Crystal, Symmetry, Theory, Mean bond length at the P site for 12-fold coordination [angstrom], Mean bond length at the As site for 12-fold coordination [angstrom]
Ac4 As1 Br2 H4 P1, "C2/m, #12", DFT-r2SCAN, 3.221, 3.232